r2SCANh gives CaCoSc2SbI4 (R3m, #160) a magnetic moment of 0.00 Bohr magnetons per atom.